MnGa2S4 (space group I-4), start: HSE06 by spin-polarised G0W0@HSE06 → energy of the lowest unoccupied d state relative to the CBM (G0W0 on HSE06) 0.51 eV
FeNbTe3 (space group P2_1/m), start: HSE06 by spin-polarised G0W0@HSE06 → energy of the lowest unoccupied d state relative to the CBM (G0W0 on HSE06) 0.00 eV
Mg2MnWO6 (space group R3), start: HSE06 by spin-polarised G0W0@HSE06 → energy of the lowest unoccupied d state relative to the CBM (G0W0 on HSE06) 0.00 eV
α-manganous sulfide (space group Fm-3m), start: HSE06 by spin-polarised G0W0@HSE06 → energy of the lowest unoccupied d state relative to the CBM (G0W0 on HSE06) 0.00 eV